compound & space group & system & functional & ΔEf [eV per atom] & experiment \\
\hline
MgMn3Ni3Ir & R-3m & - & r2SCAN & -0.30 & - \\
CaNi3B2 & P6_422 & - & r2SCAN & -0.36 & - \\
Ba2Sb2As & Fmmm & - & PBE & -0.86 & - \\
SnTe2S6 & R-3 & - & r²SCAN+rVV10 & -0.13 & - \\
Mn6Ru2Pt & I4/mmm & - & r2SCAN & -0.26 & - \\
LiF3 & R-3m & - & PBE & -1.43 & - \\
Be3VN3 & P-6m2 & - & PBE & -1.04 & - \\
Rb2PdBr5 & I4/mmm & - & HSEsol & -1.19 & - \\
BaCdSi & P6_3/mmc & - & r2SCAN & -0.44 & - \\
ZrFeSi & Pnma & no spin & r2SCAN & -0.63 & - \\
RbAuO & I4/mmm & - & rev-vdW-DF2 & -0.91 & - \\
Ba3Er4O9 & R3 & - & r2SCAN & -3.54 & - \\
lithium gallium sulfide (LiGaS2) & Pna2_1 & - & r²SCANh & -1.22 & - \\
GdMn2 & Fd-3m & - & r²SCAN+rVV10 & -0.02 & - \\
FeHfF6 & Fm-3m & - & PBEsol & -3.02 & - \\
thorium orthosilicate (ThSiO4) & I4_1/a & - & HSE06 & -3.44 & ThSiO4 (thorite, I41/amd): formation enthalpy = -3.6577 eV/atom (298.15 K) \\
U2RhBi2 & Pn-3m & - & r²SCAN+D4 & -0.40 & - \\
Y2BiAs & Fd-3m & - & r2SCAN & -1.44 & - \\
AgRhF6 & P-1 & - & r²SCAN+rVV10 & -1.60 & - \\
Na2WTcO6 & Fm-3m & - & r²SCAN+U & -2.10 & - \\
La2BiO3Br3 & Pmmn & - & r2SCAN & -2.61 & - \\
Rb2CuTaSe4 & Fddd & - & r2SCAN & -1.13 & - \\
magnesium silicon nitride (MgSiN2) & P4_12_12 & - & r2SCAN & -1.34 & - \\
sodium pyrosilicate (Na6Si2O7) & P1 & - & r2SCAN & -2.34 & Na6Si2O7 (phase not stated): formation enthalpy = -3583 kJ/mol (298 K) \\